## tetragonal diiron boride
DFT (r2SCAN) results
a-axis length: 5.093 angstrom
lattice parameter c: 4.232 angstrom
lab value: a = 5.11 Å (body-centered tetragonal)

## 2H-silicon carbide (P6<sub>3</sub>mc), Ge atom occupying a C lattice site, 1 out of 18
DFT-LDA results
a-axis length: 3.099 angstrom
lattice parameter c: 5.096 angstrom
mean dopant–neighbour distance over the 4 closest atoms: 2.170 angstrom
relative change in mean atomic volume: 4.478 %

## orthorhombic Hf<sub>3</sub>AlN (Cmcm)
DFT (PBEsol) results
a-axis length: 3.284 angstrom
cell parameter along the b axis: 11.29 angstrom
lattice parameter c: 8.819 angstrom
volumetric mass density: 11.71 g/cm^3
mean NN distance: 2.350 angstrom
mean N–neighbor distance (6 nearest neighbors): 2.231 angstrom
lab value: Hf3AlN (phase not stated): density 11.2 g/cm³ (ceramic)

## monoclinic ordered Zr<sub>0.5</sub>Ti<sub>0.5</sub>O<sub>2</sub> (P2<sub>1</sub>/m)
DFT (r2SCAN) results
a-axis length: 6.208 angstrom
cell parameter along the b axis: 3.861 angstrom
lattice parameter c: 9.402 angstrom
volumetric mass density: 2.994 g/cm^3
mean NN distance: 1.891 angstrom
lattice angle β of the conventional cell: 91.91 deg
lab value: Zr0.5Ti0.5O2 (orthorhombic, Pbcn): density 5.15 g/cm³ (theoretical density from unit cell)

## Cd2TeSe (P-4m2)
DFT (r2SCAN) results
a-axis length: 4.494 angstrom
lattice parameter c: 6.326 angstrom

## HfTiSi2 (Pmn21), Zr substituting for Ti, 12.5% Zr
DFT (PBEsol) results
a-axis length: 3.696 angstrom
cell parameter along the b axis: 6.681 angstrom
lattice parameter c: 5.119 angstrom
mean dopant–neighbour distance over the 7 closest atoms: 2.683 angstrom
relative change in mean atomic volume: 1.228 %

## Li2MnCoP2 (P-4m2), Zn substituting for Co, 1 in 8
DFT (PBE) results
a-axis length: 3.708 angstrom
lattice parameter c: 5.917 angstrom
mean dopant–neighbour distance over the 4 closest atoms: 2.393 angstrom
relative change in mean atomic volume: 0.688 %

## tetragonal Cs<sub>2</sub>NiO<sub>2</sub> (I4/mmm), Li atom occupying a Ni lattice site, 1 out of 5
DFT (PBEsol) results
a-axis length: 4.306 angstrom
lattice parameter c: 13.55 angstrom
mean dopant–neighbour distance over the 2 closest atoms: 1.780 angstrom
relative change in mean atomic volume: -0.953 %